initially bare Si(111), with adatoms and rest atoms (2×2), after adsorbing 1.3 I per nm², 1.53 nm² cell by RPBE//r2SCAN+rVV10 (remark: a rebuilt layer, which a real surface needn't reach; r2SCAN+rVV10 missed its lab check on level shifts) → shift of the vacuum level from the unmodified surface (against the potential deep in the slab) 0.10 eV
amorphous 1:4:1 indium-gallium-zinc oxide, Ga atom (bonded to 6 O at 1.92 to 2.26 Å), pristine, quenched model 8 by HSE06 on r2SCAN geometries (remark: such values missed their lab check; a learned potential made the glass) → quadrupole coupling C_Q of ⁷¹Ga 21.1 MHz
bare (111)-oriented rhodium surface, ordered monolayer of the carboxylic acid C3H6O2 (R-COOH → RCOO* + ½ H2, R = ethyl), 4.6 × 10¹⁴ molecules/cm², 2 per cell by rev-vdW-DF2 → mean number of bonds to the surface 2 per molecule, mean bond length from the molecule's O to the surface's Rh 2.08 Å
amorphous 3:2:1 indium-gallium-zinc oxide, O atom (bonded to 1 In and 2 Ga; 2.49 Å from the defect) at an O vacancy holding two H (charge 0; as two H on metals; the missing O was bonded to 1 In, 1 Ga and 1 Zn; nearest metals Ga at 1.8 Å, Zn at 1.9 Å, In at 2.2 Å, Ga at 3.2 Å and Ga at 3.5 Å) by HSE06 on r2SCAN geometries (remark: such values missed their lab check; a learned potential made the glass) → quadrupole coupling C_Q of ¹⁷O 6.07 MHz
amorphous 2:1:3 indium-gallium-zinc oxide, O atom (bonded to 4 In; 3.74 Å from the defect) at interstitial H (charge +1; as a hydroxyl; nearest metals In at 2.5 Å, Zn at 2.6 Å, In at 2.6 Å, Zn at 2.7 Å and Zn at 2.8 Å) by r2SCAN meta-GGA (remark: not checked against measurements; a learned potential made the glass; without the cell's charged background, about 0.2 eV higher per unit of positive charge; with the core hole its sign may differ) → initial-state O 1s binding-energy shift (relative to its element's mean in the defect-free film) 0.29 eV, initial-state O 1s binding-energy shift (relative to the same atom without the defect) 0.06 eV
B_C–H complex near the interface between SiO2 and the polar faces of 4H-SiC, 1.3 Å into the 4H-SiC from its (0001) silicon-face interface with SiO2 (interface 1) by HSE06 hybrid DFT (remark: one site in one model; its depth differs with its charge; this method missed its lab check) → transition level above valence band of 4H-SiC (+1/0) 0.08 eV
non-polar orthorhombic (Pbcn) HfO2 with uncompensated vacancies on 1.56% of the O sites, clamped to the polar phase's (001) plane at 0% biaxial strain, in its own lowest orientation, Hf32O63 cell by DFT (PBEsol) (remark: not checked against measurements) → shortest edge of the pseudocubic cell 5.017 Å, middle edge of the pseudocubic cell 5.227 Å, longest edge of the pseudocubic cell 5.606 Å
MoOF4(g) + (CH3)3CNH2(g) → MoO((CH3)3CNH)F3(g) + HF(g) by ωB97X-D3(BJ) → activation entropy at 298 K and 1 bar (from separated reactants, singlet path) -176.8 J/(mol K), zero-point contribution to the activation enthalpy (from separated reactants, singlet path) -2.9 kJ/mol
red copper oxide (Pn-3m), complex formed by a Na-for-Cu substitution and a Zn-for-Cu substitution, lowest-energy configuration for each charge state by HSEsol (remark: the supercell may bias an open shell's anisotropy; not checked against measurements) → lowest principal value of the elastic dipole (positive if it expands the crystal) (charge 0) 4.6 eV, middle principal value of the elastic dipole (positive if it expands the crystal) (charge 0) 5.1 eV, highest principal value of the elastic dipole (positive if it expands the crystal) (charge 0) 6.0 eV
bare (100)-oriented copper surface, ordered monolayer of the carboxylic acid C8H8O2 (R-COOH → RCOO* + ½ H2, R = benzyl), 5.26 × 10¹⁴ molecules/cm², 2 per cell by rev-vdW-DF2 (remark: not checked against measurements) → reaction energy per molecule (from the uncoated surface and the gas, negative if favourable) -1.13 eV, reaction energy per area (from the uncoated surface and the gas, negative if favourable) -5.9 eV/nm², work function of the uncoated surface 4.81 eV
the aqueous reaction S(O)2(OH)(OOH) + GeH(OH)(SiH3)2 → H2SO4 + GeH(OH)(SiH3)(OSiH3), undissociated molecules at 1 mol/L in pure water, no explicit solvent by ωB97M-V/SMD//B3LYP-D4 (remark: checked against only a few measurements) → Gibbs energy of reaction at 25 °C -469.3 kJ/mol, electronic energy of reaction -474.3 kJ/mol
rock salt magnesium monoxide, complex formed by a Li-for-Mg substitution and a N-for-O substitution, charge +3, spin 1/2, about Cs symmetry, nucleus: N with 2 O at 1.36 Å, 1 Li at 1.86 Å and 3 Mg at 2.34 to 2.46 Å, part of the defect and with the most spin by r2SCAN on HSE06 geometries → quadrupole coupling eQVzz/h of ¹⁴N 5.00 MHz, net spin on the atom (in its Voronoi cell) 0.570 electrons